First-principles data

When tetragonal ScAlGe (#129) is calculated with HSE, the electronic DOS in a window of about ±0.4 eV centered on the Fermi energy is 0.402 states/eV per atom.
We ran HSE06+D3(BJ) on a Sb-for-S substitution (site 2 of 3) in monoclinic PtTa2S6 (#12) (1 in 18) and found that its electronic DOS in a window of about ±0.4 eV centered on the Fermi energy is 0.125 states/eV per atom.